Simulation summary

Compound	Case	Functional	Remark	Result
H2O adsorbed on bare GaN(10-10)	coverage 1.01 per nm², reacted: split into OH (on Ga) and H (on N), 1 O-H bond opened	r2SCAN+rVV10	-	Σq_Bader over the original adsorbate atoms -0.29 e; ΔE_vac on adsorption 0.29 eV
SF4 adsorbed on bare TiN(100)	coverage 0.86 per nm², reacted: split into SF (on Ti) and 3 × F (on Ti), 3 S-F bonds opened	r2SCAN+rVV10	-	Σq_Bader over the original adsorbate atoms -2.51 e; change in surface work function due to the adsorbate 2.09 eV
Cl2 on clean Al(111)	coverage 0.91 per nm², reacted: split into 2 × Cl (on Al), 1 Cl-Cl bond opened	r2SCAN+rVV10	some Bader basins are ill defined	Σq_Bader over the original adsorbate atoms -1.68 e
O3 on clean Ru(0001)	coverage 0.99 per nm², reacted: split into 3 × O (on Ru), 2 O-O bonds opened	r2SCAN+rVV10	-	Σq_Bader over the original adsorbate atoms -2.65 e; change in surface work function due to the adsorbate 0.23 eV
SiH3(NMe2) adsorbed on bare Pt(111)	coverage 0.94 per nm², reacted: split into SiC2H6N (on Pt) and 3 × H (on Pt), 3 Si-H bonds opened	r2SCAN+rVV10	-	Σq_Bader over the original adsorbate atoms 1.53 e; change in surface work function due to the adsorbate -1.26 eV
O2 adsorbed on bare Ta(110)	coverage 0.81 per nm², reacted: split into 2 × O (on Ta), 1 O-O bond opened	r2SCAN+rVV10	-	Σq_Bader over the original adsorbate atoms -2.53 e; change in surface work function due to the adsorbate -0.16 eV; adsorbate magnetic moment, Hirshfeld spin analysis, magnitude 0.00 μB
HCl adsorbed on a bare TiC(100) slab	coverage 0.82 per nm², reacted: split into Cl (on Ti) and H (on C), 1 Cl-H bond opened	r2SCAN+rVV10	-	Σq_Bader over the original adsorbate atoms -0.73 e; change in surface work function due to the adsorbate -0.29 eV
H2S adsorbed on bare wurtzite ZnO(10-10)	coverage 0.75 per nm², reacted: split into SH (on Zn) and H (on O), 1 S-H bond opened	r2SCAN+rVV10	-	Σq_Bader over the original adsorbate atoms 0.13 e; ΔE_vac on adsorption -0.12 eV
Br2 on bare CoSi2(111) terminated by a Si-Co-Si trilayer	coverage 0.91 per nm², reacted: split into 2 × Br (on Co and Si), 1 Br-Br bond opened	r2SCAN+rVV10	-	Σq_Bader over the original adsorbate atoms -1.08 e; change in surface work function due to the adsorbate -0.26 eV
trisilylamine adsorbed on bare Rh(111)	coverage 1.01 per nm², reacted: split into Si3NH3 (on Rh) and 6 × H (on Rh), 6 Si-H bonds opened	r2SCAN+rVV10	-	Σq_Bader over the original adsorbate atoms 1.47 e; change in surface work function due to the adsorbate -0.36 eV
SnCl4 on clean Co(0001)	coverage 1.19 per nm², reacted: split into Sn (on Co) and 4 × Cl (on Co), 4 Sn-Cl bonds opened	r2SCAN+rVV10	-	Σq_Bader over the original adsorbate atoms -1.82 e; change in surface work function due to the adsorbate -0.24 eV; adsorbate magnetic moment, Hirshfeld spin analysis, magnitude 0.00 μB
adsorption of F2 on Ta-terminated θ-TaN(0001) (bare)	coverage 1.12 per nm², reacted: split into 2 × F (on Ta), 1 F-F bond opened	r2SCAN+rVV10	the surface is metastable, as it has a lower form	Σq_Bader over the original adsorbate atoms -1.53 e; change in surface work function due to the adsorbate -0.23 eV
Cl2 on clean Ir(111)	coverage 0.98 per nm², reacted: split into 2 × Cl (on Ir), 1 Cl-Cl bond opened	r2SCAN+rVV10	-	Σq_Bader over the original adsorbate atoms -0.73 e; change in surface work function due to the adsorbate -0.37 eV
CF adsorbed on silicon (100)-(2×1) terminated with one H per dimer atom	coverage 0.85 per nm², reacted: its C on 2 Si, inserted into a surface bond, and in the surface 1 Si-Si bond opened	r2SCAN+rVV10	-	Σq_Bader over the original adsorbate atoms -1.51 e; ΔE_vac on adsorption 0.21 eV; adsorbate magnetic moment, Hirshfeld spin analysis, magnitude 0.65 μB
F2 adsorbed on a bare NiAl(110) slab	coverage 1.08 per nm², reacted: split into 2 × F (on Al), 1 F-F bond opened	r2SCAN+rVV10	-	Σq_Bader over the original adsorbate atoms -1.91 e; change in surface work function due to the adsorbate 0.09 eV
HCl adsorbed on bare AlN(10-10)	coverage 1.08 per nm², reacted: split into Cl (on Al) and H (on N), 1 Cl-H bond opened	r2SCAN+rVV10	-	Σq_Bader over the original adsorbate atoms -0.49 e; ΔE_vac on adsorption 0.57 eV
AlHMe2 adsorbed on bare α-Al2O3(0001)	coverage 0.73 per nm², reacted: split into AlCH3 (on O), H (on Al) and CH3 (on Al), 1 Al-H and 1 Al-C bonds opened	r2SCAN+rVV10	-	Σq_Bader over the original adsorbate atoms 0.19 e; ΔE_vac on adsorption 0.82 eV
diethylzinc on a clean palladium (111) surface	coverage 0.95 per nm², reacted: split into ZnC2H5 (on Pd) and C2H5 (on Pd), 1 Zn-C bond opened	r2SCAN+rVV10	-	Σq_Bader over the original adsorbate atoms 0.35 e; change in surface work function due to the adsorbate -0.56 eV
HF adsorbed on hydroxylated tetragonal SrTiO3(001), SrO-ended, with 3.3 OH that bridge two Sr and 3.3 lattice OH per nm²	coverage 0.83 per nm², reacted: split into F (on Sr) and H (on O), 1 F-H bond opened	r2SCAN+rVV10	the real surface's reconstruction is left out; the surface is metastable, as it has a lower form	Σq_Bader over the original adsorbate atoms -0.22 e; ΔE_vac on adsorption 0.47 eV
Br2 adsorbed on a bare RuAl(110) slab	coverage 1.00 per nm², reacted: split into 2 × Br (on Ru), 1 Br-Br bond opened	r2SCAN+rVV10	-	Σq_Bader over the original adsorbate atoms -0.87 e; change in surface work function due to the adsorbate 0.06 eV
SnBr4 adsorbed on bare Cu(111)	coverage 1.14 per nm², reacted: split into SnBr2 (on Cu) and 2 × Br (on Cu), 2 Br-Sn bonds opened	r2SCAN+rVV10	-	Σq_Bader over the original adsorbate atoms -1.15 e; change in surface work function due to the adsorbate -0.21 eV